Simulation summary

Task: estimate the r²SCAN+U result for rhombohedral Ra3Mn2O8 (R-3m).
Answer: average manganese spin moment with its induced spin polarisation included 2 μB

Q: What does r²SCAN give for tetragonal Ti2PtGa (P4/mmm)?
A: The absorption cross section per unit volume of a small sphere in water from 400 to 700 nm is 17 μm²/μm³ and the absorption cross section per unit volume of a small sphere in water from 700 to 1350 nm is 5.5 μm²/μm³.